| formula | space group | case | functional | remark | result |
|---|---|---|---|---|---|
| In3AlAs4 | P-43m | Pb on Al's site, an ordered alloy | DD-RSH-CAM | a further charge may be stable; this method missed its lab check | maximum stable charge state, q_max 1 e; lowest stable charge state 0.00 e |
| otherwise hydrogen-covered, 2×1-reconstructed (001) surface of silicon | - | reaction GeCl3* + H* → GeCl2* + HCl(g) (elimination from an adsorbed fragment; the group's Cl leaves with the other site's H) at the two atoms of one dimer (Si-GeCl3 and Si-H), calculated in a cell of 2.36 square nanometers | RPBE//r2SCAN+rVV10 | not checked against measurements; the path's product lies well above the lowest; the saddle may be that of another motion | backward activation energy from the adsorbed product complex -0.11 eV |
| hexagonal V2AlC | P6_3/mmc | Ir replacing vanadium (Ir(V)) | optB86b-vdW on r2SCAN geometries | not checked against measurements | dissolution energy of Ir with elemental bulk Ir and V as reference states 1.41 eV |
| Hf_1 on Cu(110) | - | - | r2SCAN+rVV10 | this method missed its lab check on barriers; the adatom is metastable, as it's lower once it enters or rearranges the surface; the adatom is partly embedded, or the surface buckles under it | Ed (hopping, easiest direction) 0.201 eV; surface migration energy by the hopping mechanism, second easiest direction 2.238 eV; activation energy for adatom exchange with a surface atom 0.039 eV |
| amorphous InGaZnO4 with 6.9 OH per nm² | - | band of the Ga-O stretch of O bonded to Ga and Si (mixed with the symmetric Si-C stretch of CH3 bonded to Si; Si-O stretch of O bonded to Ga and Si; one mode per cell) at the reacting site before the step O-H* + O-SiMe2(NMe2)* → (O)2SiMe2* + HNMe2 (earlier: SiMe2(NMe2)2 binds at O-H and loses NMe2 as HNMe2), 1.2 nm² cell | rev-vdW-DF2 | one small patch, and a learned potential made the glass | average length of the bonds undergoing the stretching vibration 1.813 Å |
| polar Pca2₁ Hf0.5Zr0.5O2 with anion-site N at 3.12% and charge-compensating O vacancies at 1.56% of the O sites | - | -2% biaxially strained (001) film, disorder represented by a single Hf16Zr16O61N2 SQS, concerted polarization flip, polar and spacer layers exchanging roles | r2SCAN+rVV10 | not checked against measurements | polarisation switching barrier 70.7 meV per formula unit; total energy change on polarization reversal with the dopant configuration frozen 39.7 meV per formula unit; ½ΔP on switching, c-axis component 57.5 μC/cm² |
| shorted FeCAP made of (111)-oriented Pca21 ZrO2 and Ru(0001) electrodes | - | 6 cation planes thick, hcp Ru strained to fit the film, abrupt single-domain model, polarization counted from cubic fluorite, polarized from bottom to top, with one O vacancy just above cation plane 5 from the bottom (by its place in the cubic fluorite), on a site that is fourfold in the bulk, one per 46 Å², neutral cell | r2SCAN+rVV10 | not checked against measurements | minimum vacancy–zirconium separation after structural relaxation 2.29 Å; minimum vacancy–oxygen separation after structural relaxation 2.24 Å |
| non-crystalline SiO2 on top of a single MoS2 monolayer | - | Mo atom (bonded to 5 S at 2.35 to 2.39 Å; 4.1 Å from the defect's centre; 3.0 Å into the monolayer MoS2 from the other interface) at an S vacancy with added 2 F (charge -1; spin moment 1 μB; 0.7 Å into the monolayer MoS2 from the interface) in a stack | r2SCAN ΔSCF on HSE06+D3(BJ) geometries | atoms' shifts narrowly missed their lab check; one small model of the interface; the mean of any spin-split line; includes a wider rearrangement of the stack; atoms move off their sites | Mo 3d core-level binding-energy shift relative to the mean line inside the defect-free monolayer MoS2 -0.74 eV |
| the aqueous cleavage of the B-O bond of B(OH)2-OSi(OH)3 (a cluster model of borosilicate glass) by HF2⁻ | - | 1 further explicit water, etchant at 1 mol/L, associative path | r2SCAN-D4/SMD//B3LYP-D4 | this method missed its lab check; the change with temperature is unreliable; with so few waters the barrier may be far off | log10 of the Eyring rate constant per bond (s⁻¹) at 80 °C and 1 M etchant 5.9 |
| α-quartz SiO2(10-10) with 7.6 vicinal silanols per nm², after replacing 5.3 OH per nm² by F | - | simulation cell with a 1.31 nm² cross-section parallel to the surface | HSE06//r2SCAN+rVV10 | - | shift of the vacuum level from the unmodified surface, relative to the potential deep in the slab 0.47 eV |
| substitutional K on the Ti site in amorphous Ti₃₈B₂₅N₃₇ | - | arithmetic mean over sites | r²SCAN | a learned potential made the glass | Bader charge of K 0.69 e; VB(K) 14.3 Å^3; K magnetic moment 0 μB; nearest-neighbour distance from K 2.40 Å |
| o-HfO2 | Pca2_1 | Sc replacing Hf (Sc(Hf)), net spin moment: 1 μB for charge 0, 0 μB for charge -1 | HISS + one-dimensional multiphonon theory with HSE06 coupling | the same atoms are lower as another defect; near or past the s-wave limit, so it only shows fast capture; such values missed their lab check badly, and real capture can be far faster | direct NMP hole capture cross section, 300 K, charge state -1 4.4e-13 cm² |
| a-In-Zn-O (cation ratio In:Zn = 1:1) | - | Zn atom (bonded to 4 O; 3.87 Å from the defect) at an O vacancy holding two H (charge +2; as one H on metal and a hydroxyl; the missing O was bonded to 3 In; nearest metals In at 1.9 Å, In at 2.3 Å, In at 2.7 Å, Zn at 3.3 Å and Zn at 3.4 Å) | HSE06 on r2SCAN geometries | such values missed their lab check; a learned potential made the glass; includes a lasting rearrangement of the glass | ⁶⁷Zn quadrupole coupling C_Q (eQV_zz/h) 16.8 MHz |
| Si30B8O72 glass (a borosilicate with cation ratio B:Si = 4:15) | - | one He atom | transition-state theory on r2SCAN+rVV10 | not checked against measurements; the glass is a bond-switching model; uncertain by an order of magnitude or more; a real film may be far more permeable | log10 of the permeation coefficient in mol/(m·s·Pa) (low-pressure limit, 25 °C, median of 5 cells) -16.7; log10 of the permeation coefficient in mol/(m·s·Pa) (low-pressure limit, 200 °C, median of 5 cells) -15.3; log10 of the permeation coefficient in mol/(m·s·Pa) (low-pressure limit, 400 °C, median of 5 cells) -14.6; log10 of the permeation coefficient in mol/(m·s·Pa) (low-pressure limit, 900 °C, median of 5 cells) -13.8 |
| hexagonal SiC | P6_3mc | substitutional Ta on the Si site at a pure-edge threading dislocation (b = a), 4H, Burgers vector b = 1/3⟨11-20⟩, dislocation line ∥ [0001], (1-100) glide plane, most stable core found, one defect every 10.1 Å along the dislocation | HSE06 on r2SCAN geometries | the same calculation in r2SCAN missed its lab check in Si; may not be converged with the cell's size; a better reconstructed core would probably bind less | binding energy to the dislocation (positive = attractive) at a Fermi level 0.97 eV above the VBM 3.14 eV; binding energy to the dislocation (positive = attractive) at a Fermi level 1.89 eV above the VBM 3.94 eV |
| adsorbed Ta(CH3)3Cl2 reacting with adsorbed H to give adsorbed Ta(CH3)3Cl plus adsorbed HCl on the Al-terminated (110) surface of Al3Ta precovered with 17.2 H per nm² | - | 1.4 nm² of surface per periodic cell | optB88-vdW//rev-vdW-DF2 | the same calculation in rev-vdW-DF2 missed its lab check on clean surfaces' barriers; the surface itself rearranges; the layer rearranges into a higher form than its reference, and a lower one may exist; the barrier may be too high, as the path starts above the reactants' lowest state; the search may have missed a lower arrangement of the layer; may include a further rebuilding of the surface; the path's real top is probably higher; a lower path may have been missed; only an estimate, as no saddle converged | E_act vs. separately adsorbed reactants 3.58 eV |
| an N vacancy near the interface of HfO2 on GaN(0001) | - | 6.2 Å into the GaN from interface 2, the N face, (000-1), of GaN against HfO2, total charge +2, reaction: H in the N vacancy → the vacancy + H on a nearby anion | r²SCAN | one path at one site in one model; an end point may not be fully relaxed; the products have a lower arrangement; not checked against measurements | energy of reaction (final minus initial state) 1.40 eV |
| amorphous In-Zn oxide (In:Zn = 2:1) | - | O atom (neighbours Zn at 2.02 Å (which has 4 O), In at 2.10 Å (5 O), In at 2.14 Å (4 O), In at 2.19 Å (6 O)), defect-free, quenched sample 6 | LAK ΔSCF on r2SCAN geometries | not checked against measurements; a learned potential made the glass | ΔEB(O 1s) with respect to the pristine-film O average 0.47 eV |
| ZrSiO4 | I41/amd | F on O's site next to La on Zr's site, charge 0, atom: F with 1 Si at 1.65 Å, 1 La at 2.41 Å and 1 Zr at 2.46 Å, part of the defect | PBEsol ΔSCF on r2SCAN geometries | such values missed their lab check, which had only other elements | ΔEB(F 1s) relative to F_O (q = +1) -0.31 eV |
| bare θ-TaN(0001), ending in Ta | - | ordered monolayer of the phosphonic acid C8H19O3P (R-PO(OH)2 → RPO3H* + ½ H2, R = octyl), 3.84 molecules per nm², 2 per cell | optB88-vdW on rev-vdW-DF2 geometries | not checked against measurements; the uncoated surface has a lower, rebuilt form; a head's P has sunk onto the metal, so it's no plain phosphonate; a packing that reacted further is lower, so the layer may not last; a proton has passed between the heads, so the equation gives their average form | ΔE_rxn per molecule (vs uncoated surface + gas, negative if favourable) -4.25 eV |
| 6-layer stack of BN in Ab Bc Ca Bc Ab Bc stacking | - | registry given bottom first, anions in caps | r2SCAN+rVV10 | not checked against measurements | valence band edge Ev(K) relative to the vacuum above the top surface -5.979 eV; fraction of the VBM probability density in layer 1 from the bottom 100 %; fraction of the VBM probability density in layer 2 from the bottom 0.00 %; fraction of the VBM probability density in layer 3 from the bottom 0.00 %; fraction of the VBM probability density in layer 4 from the bottom 0.00 %; fraction of the VBM probability density in layer 5 from the bottom 0.00 % |
| AlN(0001), with three F for every four top Al atoms | - | surface Al atom (bonded to 3 N and F; 1.8 Å below the adsorbate-free surface's top heavy atom; Al-N 1.87 to 1.93 Å, Al-F 1.91 Å) beside intact adsorbed Hf(NMe2)4, coverage 1.00 per nm² | r2SCAN ΔSCF on r2SCAN+rVV10 geometries | its lab check passed, but had no case like this; the slab has an unscreened polarization field; partly dissociated, with a bond stretched by over 18%; a bond of the surface opens | final-state term of ΔEB(Al 2p3/2) relative to the substrate peak 0.17 eV |
| theta-Al2O3 | - | Mg–F complex (Mg(Al)–F(O)), charge +1, spin 1/2, on the O site with 3 Al at a mean 1.83 Å and the Al site with 6 O at a mean 1.93 Å, about C1 symmetry, nucleus: Al with 6 O at 1.87 to 1.98 Å, 1.98 Å from the atom with the most spin | HSE | HSE06, which gave the structure, may spread the hole too far | ²⁷Al CQ 4.82 MHz; quadrupolar asymmetry parameter ηQ 0.22; local spin population from Voronoi analysis -0.007 electrons; s-projected spin magnetization within the atom's PAW sphere -0.002 electrons; p contribution to the site's PAW-sphere spin magnetisation -0.003 electrons; Nd↑ − Nd↓ in the atom's PAW sphere -0.002 electrons |
| gas-phase protolysis MnCp2 + HCl → MnCpCl + CpH | - | - | ωB97M-V//ωB97X-D3(BJ) | this method missed its lab check on transition metals' reaction enthalpies; a ground state's spin is unsure | enthalpy of reaction at 298 K -48.9 kJ/mol; Gibbs free energy of reaction at 100 °C and 1 bar -55.8 kJ/mol; Gibbs free energy of reaction at 200 °C and 1 bar -58.0 kJ/mol; Gibbs free energy of reaction at 300 °C and 1 bar -60.1 kJ/mol; Gibbs free energy of reaction at 400 °C and 1 bar -62.1 kJ/mol |